Simulation summary

Q: What does DFT (PBEsol) give for diiron boride (Fe₂B) in I4/mcm, no. 140 (under 1.5 GPa pressure)?
A: The volume strain εV is -0.619 %.

Task: estimate the PET-OMAD-S (machine-learned potential) result for AuAgCs₈Br₆ in Immm, no. 71.
Answer: V/N 47 Å³/atom

Q: What does PBEsol+SOC give for iron sesquioxide (Fe₂O₃) in Ia3̄, no. 206?
A: The net spin moment is 1.5 μB/atom.
When Fe2O3 (γ, Fd-3m) is measured, the saturation moment per atom is 0.48 μB (per Fe8/3O4 formula unit).

Task: estimate the DFT (PBEsol) result for Hg₃Mg₃Se₅Te in P3m1, no. 156.
Answer: V/N 29 Å³/atom

Q: What does DFT (PBEsol) give for Co₄HfGe₃ in I4/mmm, no. 139?
A: The V/N is 12 Å³/atom.

Task: estimate the HSE06 hybrid DFT result for BaSr2RuSb2O6 in P3m1.
Answer: theoretical band gap 0.0 eV

Q: What does DFT (PBEsol) give for CrAuTe4 in P2/m?
A: The near-Fermi-level density of states (DOS, window half-width ≈ 0.4 eV) is 0.373 states/eV per atom and the largest atomic spin magnetic moment is 2.810 μ_B.

Task: estimate the PET-OMAD-S (machine-learned potential) result for Al3N2As in I-4m2 (-1.5% biaxial strain in the (001) plane).
Answer: lowest Γ-point phonon frequency excluding acoustic modes (imaginary reported as negative) 139.9 cm^-1